Computed values

| Formula | Space group | Theory | Remark | Result |
|---|---|---|---|---|
| Zn4CdMgTe6 | P3m1, trigonal | LDA | - | direction-averaged hole mass m_h (harmonic mean) 0.260 m0 |
| PbSn2GeSe2Te2 | Pm, monoclinic | TM | - | direction-averaged hole mass m_h (harmonic mean) 0.508 m0 |
| Ti2HfGeC4 | P3m1, trigonal | GLLB-SC | doubtful | direction-averaged hole mass m_h (harmonic mean) 1.462 m0 |
| InCsC2S6 | R-3, rhombohedral | WC | - | direction-averaged hole mass m_h (harmonic mean) 1.402 m0 |
| Ba3SrC8 | C2 | PBEsol | doubtful: two programs disagree under PBEsol | direction-averaged hole mass m_h (harmonic mean) 4.634 m0 |
| ordered Rb0.5Na0.5Ag2AuS2 | C2/m, monoclinic | HSE12 | - | direction-averaged hole mass m_h (harmonic mean) 0.599 m0; Hill-averaged shear modulus G_H 3.26 GPa; Young's modulus (Voigt–Reuss–Hill average) 8.75 GPa; highest Γ-point phonon frequency of the simulation cell 356.3 1/cm; VRH Poisson's ratio 0.343; polycrystalline P-wave velocity 1.645 km/s |
| ScZnCuSe3 | Cm, monoclinic | r2SCAN | doubtful | direction-averaged hole mass m_h (harmonic mean) 0.983 m0 |
| Co3Ag3SeS5 | Cm, monoclinic | r2SCAN+rVV10 | - | direction-averaged hole mass m_h (harmonic mean) 1.103 m0 |